DFT results

According to LDA, CClN [Pmmn] (under an applied pressure of 4.5 GPa) has an effective mass of electrons of 0.70 mₑ.
At the GGA-PBEsol level, HgPbCs₂Cl₆ [Fm-3m] (uniaxial strain ε = -3.6% along [111]) (remark: doubtful) shows an effective mass of electrons of 0.27 mₑ.
At the r²SCAN level, Ba3Ga3Si2SbO14 [P321] shows an effective mass of electrons of 0.45 mₑ.
According to LDA, LaSH [P-6m2] has an effective mass of electrons of 0.36 mₑ.